First-principles data

[binary-encounter-Bethe (BEB) theory on G0W0 levels//ωB97X-D3(BJ)] gaseous SbH, name: antimony monohydride (remark: not checked against measurements): total ionisation cross section σ_ion for 10 eV electrons = 0.362 Å², total ionisation cross section σ_ion for 12 eV electrons = 1.12 Å², total ionisation cross section σ_ion for 15 eV electrons = 2.31 Å², total ionisation cross section σ_ion for 20 eV electrons = 3.77 Å², total ionisation cross section σ_ion for 30 eV electrons = 5.30 Å², total ionisation cross section σ_ion for 50 eV electrons = 5.83 Å²
[binary-encounter-Bethe (BEB) theory on G0W0 levels//ωB97X-D3(BJ)] gaseous OsS3, name: osmium trisulfide (remark: not checked against measurements): total ionisation cross section σ_ion for 10 eV electrons = 0.105 Å², total ionisation cross section σ_ion for 12 eV electrons = 1.30 Å², total ionisation cross section σ_ion for 15 eV electrons = 4.12 Å², total ionisation cross section σ_ion for 20 eV electrons = 8.30 Å², total ionisation cross section σ_ion for 30 eV electrons = 13.4 Å², total ionisation cross section σ_ion for 50 eV electrons = 16.7 Å²
[binary-encounter-Bethe (BEB) theory on G0W0 levels//ωB97X-D3(BJ)] gaseous AlCl2(hmds), name: (bis(trimethylsilyl)amido)dichloroaluminium (remark: not checked against measurements): total ionisation cross section σ_ion for 10 eV electrons = 0.0697 Å², total ionisation cross section σ_ion for 12 eV electrons = 0.762 Å², total ionisation cross section σ_ion for 15 eV electrons = 4.67 Å², total ionisation cross section σ_ion for 20 eV electrons = 13.9 Å², total ionisation cross section σ_ion for 30 eV electrons = 26.2 Å², total ionisation cross section σ_ion for 50 eV electrons = 35.6 Å²
[binary-encounter-Bethe (BEB) theory on G0W0 levels//ωB97X-D3(BJ)] gaseous InH2(iPr), name: dihydrido(isopropyl)indium (remark: not checked against measurements): total ionisation cross section σ_ion for 10 eV electrons = 0.170 Å², total ionisation cross section σ_ion for 12 eV electrons = 0.789 Å², total ionisation cross section σ_ion for 15 eV electrons = 2.43 Å², total ionisation cross section σ_ion for 20 eV electrons = 5.73 Å², total ionisation cross section σ_ion for 30 eV electrons = 10.3 Å², total ionisation cross section σ_ion for 50 eV electrons = 13.9 Å²
[binary-encounter-Bethe (BEB) theory on G0W0 levels//ωB97X-D3(BJ)] gaseous ScMe3, name: trimethylscandium (remark: not checked against measurements): total ionisation cross section σ_ion for 10 eV electrons = 0.296 Å², total ionisation cross section σ_ion for 12 eV electrons = 1.20 Å², total ionisation cross section σ_ion for 15 eV electrons = 3.17 Å², total ionisation cross section σ_ion for 20 eV electrons = 6.70 Å², total ionisation cross section σ_ion for 30 eV electrons = 11.3 Å², total ionisation cross section σ_ion for 50 eV electrons = 14.5 Å²
[binary-encounter-Bethe (BEB) theory on G0W0 levels//ωB97X-D3(BJ)] gaseous BMe2Ph, name: dimethyl(phenyl)borane (remark: not checked against measurements): total ionisation cross section σ_ion for 10 eV electrons = 0.256 Å², total ionisation cross section σ_ion for 12 eV electrons = 1.14 Å², total ionisation cross section σ_ion for 15 eV electrons = 3.49 Å², total ionisation cross section σ_ion for 20 eV electrons = 8.62 Å², total ionisation cross section σ_ion for 30 eV electrons = 16.0 Å², total ionisation cross section σ_ion for 50 eV electrons = 21.7 Å²
[binary-encounter-Bethe (BEB) theory on G0W0 levels//ωB97X-D3(BJ)] gaseous GaMeCl, name: chloro(methyl)gallium (remark: not checked against measurements): total ionisation cross section σ_ion for 10 eV electrons = 0.214 Å², total ionisation cross section σ_ion for 12 eV electrons = 0.615 Å², total ionisation cross section σ_ion for 15 eV electrons = 1.92 Å², total ionisation cross section σ_ion for 20 eV electrons = 4.37 Å², total ionisation cross section σ_ion for 30 eV electrons = 7.41 Å², total ionisation cross section σ_ion for 50 eV electrons = 9.68 Å²
[binary-encounter-Bethe (BEB) theory on Hartree-Fock orbitals with an ωB97M-V threshold] gaseous VCl3(SH), name: trichloro(sulfanyl)vanadium (remark: not checked against measurements; its ionization threshold is unsure): total ionisation cross section σ_ion for 10 eV electrons = 0.0149 Å², total ionisation cross section σ_ion for 12 eV electrons = 0.173 Å²
[binary-encounter-Bethe (BEB) theory on G0W0 levels//ωB97X-D3(BJ)] gaseous GeH3(hmds), name: (bis(trimethylsilyl)amino)germane (remark: not checked against measurements): total ionisation cross section σ_ion for 10 eV electrons = 0.151 Å², total ionisation cross section σ_ion for 12 eV electrons = 1.04 Å², total ionisation cross section σ_ion for 15 eV electrons = 4.63 Å², total ionisation cross section σ_ion for 20 eV electrons = 12.8 Å², total ionisation cross section σ_ion for 30 eV electrons = 23.9 Å², total ionisation cross section σ_ion for 50 eV electrons = 31.9 Å²
[binary-encounter-Bethe (BEB) theory on G0W0 levels//ωB97X-D3(BJ)] gaseous P(vinyl), name: vinylphosphorus (remark: not checked against measurements): total ionisation cross section σ_ion for 10 eV electrons = 0.0742 Å², total ionisation cross section σ_ion for 12 eV electrons = 0.751 Å², total ionisation cross section σ_ion for 15 eV electrons = 1.97 Å², total ionisation cross section σ_ion for 20 eV electrons = 4.05 Å², total ionisation cross section σ_ion for 30 eV electrons = 6.89 Å², total ionisation cross section σ_ion for 50 eV electrons = 8.86 Å²
[binary-encounter-Bethe (BEB) theory on G0W0 levels//ωB97X-D3(BJ)] gaseous TiOBr, name: bromooxotitanium (remark: not checked against measurements): total ionisation cross section σ_ion for 10 eV electrons = 0.0586 Å², total ionisation cross section σ_ion for 12 eV electrons = 0.693 Å², total ionisation cross section σ_ion for 15 eV electrons = 2.45 Å², total ionisation cross section σ_ion for 20 eV electrons = 4.79 Å², total ionisation cross section σ_ion for 30 eV electrons = 7.59 Å², total ionisation cross section σ_ion for 50 eV electrons = 9.64 Å²
[binary-encounter-Bethe (BEB) theory on Hartree-Fock orbitals with an ωB97M-V threshold] gaseous S(OH)(OtBu), name: (tert-butoxo)(hydroxo)sulfur (remark: not checked against measurements): total ionisation cross section σ_ion for 10 eV electrons = 0.270 Å², total ionisation cross section σ_ion for 12 eV electrons = 0.654 Å², total ionisation cross section σ_ion for 15 eV electrons = 1.72 Å², total ionisation cross section σ_ion for 20 eV electrons = 4.98 Å², total ionisation cross section σ_ion for 30 eV electrons = 10.3 Å², total ionisation cross section σ_ion for 50 eV electrons = 15.2 Å²
[binary-encounter-Bethe (BEB) theory on G0W0 levels//ωB97X-D3(BJ)] gaseous SiClBrI, name: bromochloroiodosilyl radical (remark: not checked against measurements): total ionisation cross section σ_ion for 10 eV electrons = 0.145 Å², total ionisation cross section σ_ion for 12 eV electrons = 1.09 Å², total ionisation cross section σ_ion for 15 eV electrons = 3.82 Å², total ionisation cross section σ_ion for 20 eV electrons = 8.03 Å², total ionisation cross section σ_ion for 30 eV electrons = 13.0 Å², total ionisation cross section σ_ion for 50 eV electrons = 16.1 Å²
[binary-encounter-Bethe (BEB) theory on G0W0 levels//ωB97X-D3(BJ)] gaseous BClI2, name: chlorodiiodoborane (remark: not checked against measurements): total ionisation cross section σ_ion for 10 eV electrons = 0.0552 Å², total ionisation cross section σ_ion for 12 eV electrons = 1.36 Å², total ionisation cross section σ_ion for 15 eV electrons = 4.05 Å², total ionisation cross section σ_ion for 20 eV electrons = 8.12 Å², total ionisation cross section σ_ion for 30 eV electrons = 12.9 Å², total ionisation cross section σ_ion for 50 eV electrons = 15.8 Å²
[binary-encounter-Bethe (BEB) theory on Hartree-Fock orbitals with an ωB97M-V threshold] gaseous Sc(NH2)(OEt)2, name: amidodiethoxoscandium (remark: not checked against measurements): total ionisation cross section σ_ion for 10 eV electrons = 0.175 Å², total ionisation cross section σ_ion for 12 eV electrons = 0.668 Å², total ionisation cross section σ_ion for 15 eV electrons = 2.28 Å², total ionisation cross section σ_ion for 20 eV electrons = 6.33 Å², total ionisation cross section σ_ion for 30 eV electrons = 12.5 Å², total ionisation cross section σ_ion for 50 eV electrons = 18.0 Å²
[binary-encounter-Bethe (BEB) theory on G0W0 levels//ωB97X-D3(BJ)] gaseous SiHClI, name: chloroiodosilyl radical (remark: not checked against measurements): total ionisation cross section σ_ion for 10 eV electrons = 0.157 Å², total ionisation cross section σ_ion for 12 eV electrons = 1.01 Å², total ionisation cross section σ_ion for 15 eV electrons = 3.10 Å², total ionisation cross section σ_ion for 20 eV electrons = 6.37 Å², total ionisation cross section σ_ion for 30 eV electrons = 10.3 Å², total ionisation cross section σ_ion for 50 eV electrons = 12.6 Å²
[binary-encounter-Bethe (BEB) theory on G0W0 levels//ωB97X-D3(BJ)] gaseous Si(iPr)4, name: tetraisopropylsilane (remark: not checked against measurements): total ionisation cross section σ_ion for 10 eV electrons = 0.197 Å², total ionisation cross section σ_ion for 12 eV electrons = 1.17 Å², total ionisation cross section σ_ion for 15 eV electrons = 5.37 Å², total ionisation cross section σ_ion for 20 eV electrons = 14.8 Å², total ionisation cross section σ_ion for 30 eV electrons = 28.2 Å², total ionisation cross section σ_ion for 50 eV electrons = 38.4 Å²
[binary-encounter-Bethe (BEB) theory on Hartree-Fock orbitals with an ωB97M-V threshold] gaseous Te(NH2)(NHtBu), name: amido(tert-butylamido)tellurium (remark: not checked against measurements): total ionisation cross section σ_ion for 10 eV electrons = 0.702 Å², total ionisation cross section σ_ion for 12 eV electrons = 1.61 Å², total ionisation cross section σ_ion for 15 eV electrons = 3.59 Å², total ionisation cross section σ_ion for 20 eV electrons = 7.86 Å², total ionisation cross section σ_ion for 30 eV electrons = 14.1 Å², total ionisation cross section σ_ion for 50 eV electrons = 19.1 Å²